Computed values

the reactant complex (RC) for MoOF4 + Si(NH2)4 → MoO(NHSi(NH2)3)F3 + HF in the gas phase (singlet; second reactant: a molecular model of an amino group; surface modeled: silicon nitride) was studied in PBE0-D3(BJ)//ωB97X-D3(BJ) (remark: not checked against measurements), where its enthalpy at 298 K relative to the separated reactants equals -95.6 kJ/mol.
an intermediate in the gas-phase formation of Sc(CH3)Cl2 and Al(CH3)2Cl from ScCl3 and Al(CH3)3 via ligand exchange (singlet state, old and new bonds both present) was studied in PW6B95-D3(BJ)//ωB97X-D3(BJ) (remark: not checked against measurements), where its enthalpy at 298 K relative to the separated reactants equals -143.5 kJ/mol.
the reactant complex of the gas-phase insertion WH2Cp2 + SiCl2 → WH(SiHCl2)Cp2 (spin singlet) was studied in PBE0-D3(BJ)//ωB97X-D3(BJ) (remark: not checked against measurements), where its enthalpy at 298 K relative to the separated reactants equals -81.5 kJ/mol.
Within PW6B95-D3(BJ)//ωB97X-D3(BJ), the product complex of the gas-phase abstraction NbBr5 + SiCl3 → NbBr4 + SiBrCl3 (doublet) (remark: not checked against measurements) is found to have an enthalpy at 298 K relative to the separated reactants of -160.4 kJ/mol.
the product complex of the gas-phase ligand exchange Al(CH3)2Cl + AlI3 → Al(CH3)ClI + Al(CH3)I2 (singlet) was studied in r2SCAN-D4//ωB97X-D3(BJ) (remark: not checked against measurements), where its enthalpy at 298 K relative to the separated reactants equals -123.3 kJ/mol.
Within PW6B95-D3(BJ)//ωB97X-D3(BJ), the complex of Nb(CH3O)4(SiH3) with SiH3OCH3 resulting from gas-phase silyl group transfer between Nb(CH3O)5 and Si2H6 (spin singlet) (remark: not checked against measurements) is found to have an enthalpy at 298 K relative to the separated reactants of -19.8 kJ/mol.
the encounter complex in the gas-phase addition reaction of RuOF4 with CH3OH yielding Ru(CH3O)(OH)F4 (spin singlet) was studied in r2SCAN-D4//ωB97X-D3(BJ) (remark: not checked against measurements), where its enthalpy at 298 K relative to the separated reactants equals -55.6 kJ/mol.
an intermediate in the gas-phase formation of RhH(CO)2 and AlH2Cl from RhCl(CO)2 and AlH3 via ligand exchange (singlet state, old and new bonds both present) was studied in PBE0-D3(BJ)//ωB97X-D3(BJ) (remark: not checked against measurements), where its enthalpy at 298 K relative to the separated reactants equals -241.8 kJ/mol.
the product complex of the gas-phase ligand exchange WOF4 + AlH3 → WH(O)F3 + AlH2F (singlet) was studied in r2SCAN-D4//ωB97X-D3(BJ) (ωB97X-V for some structures) (remark: not checked against measurements), where its enthalpy at 298 K relative to the separated reactants equals -156.1 kJ/mol.
Within PW6B95-D3(BJ)//ωB97X-D3(BJ), an intermediate in the gas-phase formation of Rh(C2H5)(CO)2 and Zn(C2H5)Cl from RhCl(CO)2 and Zn(C2H5)2 via ligand exchange (singlet state, old and new bonds both present) (remark: not checked against measurements) is found to have an enthalpy at 298 K relative to the separated reactants of -160.8 kJ/mol.
Within r2SCAN-D4//ωB97X-D3(BJ), the reactant complex of the gas-phase abstraction Ir(MeCp)(chd) + H → Ir(cyclo[C(CH2)CHCHCHCH])(chd) + H2 (doublet; chd: 1,3-cyclohexadiene) (remark: not checked against measurements) is found to have an enthalpy at 298 K relative to the separated reactants of 2.3 kJ/mol.
the prereaction complex for the ligand exchange WCl5(g) + SiH3N(CH3)2(g) → W(N(CH3)2)Cl4(g) + SiH3Cl(g) (multiplicity: doublet) was studied in PW6B95-D3(BJ)//ωB97X-D3(BJ) (remark: not checked against measurements; strong spin-orbit coupling is left out), where its enthalpy at 298 K relative to the separated reactants equals -83.6 kJ/mol.
Within PBE0-D3(BJ)//ωB97X-D3(BJ), the reactant adduct of the vapor-phase abstraction step RuCl2(CO)3 + SiH3 → RuCl(CO)3 + SiH3Cl (multiplicity: doublet) (remark: not checked against measurements) is found to have an enthalpy at 298 K relative to the separated reactants of -98.7 kJ/mol.
the reactant complex of the gas-phase oxygen transfer MoCp2 + N2O → MoOCp2 + N2 (triplet) was studied in PW6B95-D3(BJ)//ωB97X-D3(BJ) (remark: not checked against measurements), where its enthalpy at 298 K relative to the separated reactants equals -12.0 kJ/mol.
Within PW6B95-D3(BJ)//ωB97X-D3(BJ), the InF3···HCOOH precursor complex on the gas-phase protolysis pathway to In(HCOO)F2 + HF (spin singlet) (remark: not checked against measurements) is found to have an enthalpy at 298 K relative to the separated reactants of -136.4 kJ/mol.
Within PW6B95-D3(BJ)//ωB97X-D3(BJ), the reactant complex of the gas-phase ligand exchange Si(CH3)3(N(CH3)2) + Al(CH3)3 → Si(CH3)4 + Al(N(CH3)2)(CH3)2 (spin singlet) (remark: not checked against measurements) is found to have an enthalpy at 298 K relative to the separated reactants of -101.0 kJ/mol.
Within ωB97M-V//ωB97X-D3(BJ), an intermediate of the gas-phase ligand exchange MoOCl3 + AlH3 → MoH(O)Cl2 + AlH2Cl (doublet, with both the old and the new bonds) (remark: not checked against measurements) is found to have an enthalpy at 298 K relative to the separated reactants of -149.9 kJ/mol.
an intermediate of the gas-phase ligand exchange Mo(CH2CHCH2)Cp(CO)2 + AlCl3 → MoCpCl(CO)2 + Al(CH2CHCH2)Cl2 (singlet, with both the old and the new bonds) was studied in PW6B95-D3(BJ)//ωB97X-D3(BJ) (remark: not checked against measurements), where its enthalpy at 298 K relative to the separated reactants equals -41.2 kJ/mol.
the entrance-channel complex of the gas-phase RhCl(CO)2 + NH3 → RhH(NH2)Cl(CO)2 oxidative addition (spin singlet) was studied in PBE0-D3(BJ)//ωB97X-D3(BJ) (remark: not checked against measurements), where its enthalpy at 298 K relative to the separated reactants equals -152.5 kJ/mol.
Within PW6B95-D3(BJ)//ωB97X-D3(BJ), the product complex of the gas-phase abstraction GaF3 + SiH3 → GaF2 + SiH3F (doublet) (remark: not checked against measurements) is found to have an enthalpy at 298 K relative to the separated reactants of -154.3 kJ/mol.
the product complex of the gas-phase ligand exchange WCl6 + Zn(C2H5)2 → W(C2H5)Cl5 + Zn(C2H5)Cl (singlet) was studied in PBE0-D3(BJ)//ωB97X-D3(BJ) (remark: not checked against measurements), where its enthalpy at 298 K relative to the separated reactants equals -99.8 kJ/mol.
the reactant complex of the gas-phase insertion Si2H6 + SiH2 → Si3H8 (singlet) was studied in ωB97M-V//ωB97X-D3(BJ) (remark: not checked against measurements), where its enthalpy at 298 K relative to the separated reactants equals -51.4 kJ/mol.
Within ωB97M-V//ωB97X-D3(BJ), the reactant complex of the gas-phase ligand exchange SiH3N(CH3)2 + Al(N(CH3)2)3 → SiH2(N(CH3)2)2 + AlH(N(CH3)2)2 (singlet) (remark: not checked against measurements) is found to have an enthalpy at 298 K relative to the separated reactants of -89.1 kJ/mol.
Within ωB97M-V//ωB97X-D3(BJ), the product adduct in the gas-phase ligand-exchange reaction of PtCl2(CO)2 with AlH(CH3)2 to give PtHCl(CO)2 and Al(CH3)2Cl (spin singlet) (remark: not checked against measurements) is found to have an enthalpy at 298 K relative to the separated reactants of -230.0 kJ/mol.
Within PW6B95-D3(BJ)//ωB97X-D3(BJ), the product complex of the gas-phase protolysis CoCp2 + N2H4 → Co(NH2NH)Cp + CpH (doublet) (remark: not checked against measurements) is found to have an enthalpy at 298 K relative to the separated reactants of 79.6 kJ/mol.
Within ωB97M-V//ωB97X-D3(BJ), the product complex of the gas-phase reaction Al(CH3)3 + SiH(OSiH3)3 → AlH(CH3)2 + Si(CH3)(OSiH3)3 (singlet; second reactant: a molecular model of a hydride; surface modeled: silica) (remark: not checked against measurements) is found to have an enthalpy at 298 K relative to the separated reactants of -92.0 kJ/mol.
Within PW6B95-D3(BJ)//ωB97X-D3(BJ) (ωB97X-V for some structures), the pre-reactive complex for gas-phase ligand exchange between MoOF4 and AlH(CH3)2 to form MoH(O)F3 and Al(CH3)2F (spin singlet) (remark: not checked against measurements) is found to have an enthalpy at 298 K relative to the separated reactants of -66.1 kJ/mol.
Within ωB97M-V//ωB97X-D3(BJ), the gas-phase association complex of MoF6 and Si(NH2)4 preceding formation of Mo(NHSi(NH2)3)F5 with loss of HF (singlet; second reactant: a molecular model of an amino group; surface modeled: silicon nitride) (remark: not checked against measurements) is found to have an enthalpy at 298 K relative to the separated reactants of -60.7 kJ/mol.
Within r2SCAN-D4//ωB97X-D3(BJ), an intermediate in the gas-phase formation of NbH(CH3O)4 and AlH2(CH3O) from Nb(CH3O)5 and AlH3 via ligand exchange (singlet state, old and new bonds both present) (remark: not checked against measurements) is found to have an enthalpy at 298 K relative to the separated reactants of -171.0 kJ/mol.
the reactant complex of the gas-phase oxygen transfer Ir(C2H4)Cp + N2O → IrO(C2H4)Cp + N2 (spin singlet) was studied in PBE0-D3(BJ)//ωB97X-D3(BJ) (remark: not checked against measurements), where its enthalpy at 298 K relative to the separated reactants equals -92.6 kJ/mol.
the product complex of the gas-phase reaction Si(CH3)2(N(CH3)2)2 + Si(NH2)4 → Si(CH3)2(NH2)(N(CH3)2) + Si(NH2)3(N(CH3)2) (singlet; second reactant: a molecular model of an amino group; surface modeled: silicon nitride) was studied in r2SCAN-D4//ωB97X-D3(BJ) (remark: not checked against measurements), where its enthalpy at 298 K relative to the separated reactants equals -30.6 kJ/mol.
the product complex of the gas-phase protolysis MoF5 + HCl → MoClF4 + HF (doublet) was studied in PBE0-D3(BJ)//ωB97X-D3(BJ) (remark: not checked against measurements), where its enthalpy at 298 K relative to the separated reactants equals -27.6 kJ/mol.